Calculated properties

DFT (PBEsol) run on SrRhAs [P2₁3] finished: logarithmic mean energy of the phonons that couple = 11.6 meV, product of λ and the phonons' mean square energy = 63 meV²
DFT (PBEsol) run on ScNb₂As [Cmcm] finished: logarithmic mean energy of the phonons that couple = 20.5 meV, product of λ and the phonons' mean square energy = 171 meV², thermodynamic critical field at 0 K = 0 mT
DFT (PBEsol) run on In₃Bi₂ [P3̄m1] finished: logarithmic mean energy of the phonons that couple = 3.8 meV, London penetration depth without defects = 54 nm, coherence length without defects = 350 nm, spread of the superconducting gap over the Fermi surface = 31 %, product of λ and the phonons' mean square energy = 33 meV²
DFT (PBEsol) run on PdBi₂ [Fm3̄m] finished: logarithmic mean energy of the phonons that couple = 8.8 meV, product of λ and the phonons' mean square energy = 29 meV²